Simulation summary

With PBEsol on HSE06 geometries, we obtain for interstitial H (charge 0; spin moment 1 μB; 0.1 Å into the Si from the interface; nearest its centre are H at 0.0 Å, Si at 1.5 Å and Si at 2.3 Å) in a stack of SiO₂ on (001) silicon (model 2) (remark: atoms' shifts narrowly missed their lab check; one small model of the interface) a change in initial-state Si 2p binding energy caused by the defect at one atom 1.5 Å from its centre of -0.34 eV, a change in initial-state Si 2p binding energy caused by the defect at one atom 2.3 Å from its centre of -0.12 eV, a change in initial-state O 1s binding energy caused by the defect at one atom 2.5 Å from its centre of -0.02 eV, a change in initial-state O 1s binding energy caused by the defect at one atom 2.6 Å from its centre of 0.03 eV, a change in initial-state O 1s binding energy caused by the defect at one atom 2.9 Å from its centre of 0.02 eV and a change in initial-state O 1s binding energy caused by the defect at one atom 3.0 Å from its centre of -0.03 eV.